DFT results

CsKPtCl3Br3 (R3m), on the lattice of CsRbPtCl3Br3 by DFT-r2SCAN -> C33 23.10 GPa, C44 5.80 GPa
Na (P63/mmc) by DFT-PBEsol -> C33 15.97 GPa, C44 2.26 GPa